Q: What does r²SCAN give for Ge2Ir in No. 225?
A: The cell parameter a is 5.919 Å, the density is 10.81 g/cm3, the mean nearest-neighbor separation is 2.563 Å and the shortest interatomic distance d_min is 2.563 Å.